Simulation summary

compound; space group; system; theory; density of states within about 0.4 eV of the Fermi level [states/eV per atom]
Re₂C; P6₃/mmc, no. 194; V(Re)⁰, 24-atom supercell; DFT (PBE); 0.393
TiAl; C2/m; V substituting for Ti, 1 in 18; r2SCAN meta-GGA; 0.625